Simulation summary

| Crystal | Space group | Method | Result |
|---|---|---|---|
| Ta5Fe4Ru | P4/mmm | r²SCAN | bare Drude plasma energy 4.26 eV; smallest eigenvalue of the unscreened plasma frequency tensor 3.32 eV; lowest plasmon frequency 21.79 eV; percentage of solar radiation absorbed by an opaque slab 43 %; T_lum (film thickness 10 nm) 18 %; bandwidth of hyperbolic dispersion 0.00 eV |
| La7In | Fm-3m | r²SCAN | bare Drude plasma energy 3.05 eV; lowest plasmon frequency 9.64 eV; quasi-static Q_LSPR (−ε1/ε2) at 633 nm 0.76; percentage of solar radiation absorbed by an opaque slab 25 %; T_lum (film thickness 10 nm) 20 %; average interband ε₂ between 800 and 2500 nm 72 |
| LaTaN2 | R-3m | r²SCAN | bare Drude plasma energy 5.50 eV; smallest eigenvalue of the unscreened plasma frequency tensor 4.78 eV; lowest plasmon frequency 2.73 eV; energy width of the transparent range above the plasmon 0.15 eV; quasi-static Q_LSPR (−ε1/ε2) at 633 nm 1.3; percentage of solar radiation absorbed by an opaque slab 32 % |
| Hf3NbRu2 | P4/mmm | r²SCAN | bare Drude plasma energy 4.85 eV; smallest eigenvalue of the unscreened plasma frequency tensor 3.91 eV; lowest plasmon frequency 15.30 eV; quasi-static Q_LSPR (−ε1/ε2) at 633 nm 0.01; percentage of solar radiation absorbed by an opaque slab 41 %; T_lum (film thickness 10 nm) 21 % |
| NiPS | P21/c | r²SCAN | bare Drude plasma energy 3.09 eV; smallest eigenvalue of the unscreened plasma frequency tensor 1.50 eV; lowest plasmon frequency 21.33 eV; percentage of solar radiation absorbed by an opaque slab 51 %; T_lum (film thickness 10 nm) 31 %; bandwidth of hyperbolic dispersion 0.00 eV |
| Ni3IrB2 | C2/m | r²SCAN | bare Drude plasma energy 4.00 eV; smallest eigenvalue of the unscreened plasma frequency tensor 2.98 eV; lowest plasmon frequency 23.08 eV; quasi-static Q_LSPR (−ε1/ε2) at 633 nm 0.17; percentage of solar radiation absorbed by an opaque slab 41 %; T_lum (film thickness 10 nm) 27 % |
| Zr6CoAs2 | P-62m | r²SCAN | bare Drude plasma energy 3.25 eV; smallest eigenvalue of the unscreened plasma frequency tensor 2.13 eV; lowest plasmon frequency 18.32 eV; percentage of solar radiation absorbed by an opaque slab 43 %; T_lum (film thickness 10 nm) 23 %; bandwidth of hyperbolic dispersion 0.00 eV |
| CaPtSi | Pnma | r²SCAN | bare Drude plasma energy 4.22 eV; smallest eigenvalue of the unscreened plasma frequency tensor 3.47 eV; lowest plasmon frequency 15.54 eV; quasi-static Q_LSPR (−ε1/ε2) at 633 nm 0.55; percentage of solar radiation absorbed by an opaque slab 42 %; T_lum (film thickness 10 nm) 45 % |
| PdAu2Zn | P4/mmm | r²SCAN | bare Drude plasma energy 5.06 eV; smallest eigenvalue of the unscreened plasma frequency tensor 3.95 eV; quasi-static Q_LSPR (−ε1/ε2) at 633 nm 0.50; percentage of solar radiation absorbed by an opaque slab 35 %; T_lum (film thickness 10 nm) 24 %; bandwidth of hyperbolic dispersion 0.08 eV |